Calculations on B3Cd4GdO10 in Cm, #8 with r²SCAN yield a density of 6.13 g/cm³, an energy above competing phases of 6 meV/atom and a cohesive energy of 5.30 eV/atom. With r²SCAN, we obtain for indium tantalum oxide (InTaO2) in Pm, #6 a density of 7.91 g/cm³, an energy above competing phases of 59 meV/atom, a cohesive energy of 6.12 eV/atom and a states at Fermi level of 0.16 per eV per atom.